First-principles data

crystal; case; functional; remark; ⟨Z*aa⟩ of Ba [e]; mean Born effective charge Z*bb of Ba [e]; avg. Ba Born effective charge (BEC, cc component) [e]; ⟨Z*aa⟩ of Nd [e]; mean Born effective charge Z*bb of Nd [e]; avg. Nd Born effective charge (BEC, cc component) [e]
(Nd, Al) co-substituted perovskite BaTiO3 (3 Nd on Ba sites and 3 Al on Ti sites per 8 formula units); single SQS, zero stress, space group P1, pseudocubic axes with a ≤ b ≤ c; PBEsol on r²SCAN+rVV10 geometries; not checked against measurements; 2.90; 2.85; 2.86; 4.04; 4.29; 4.31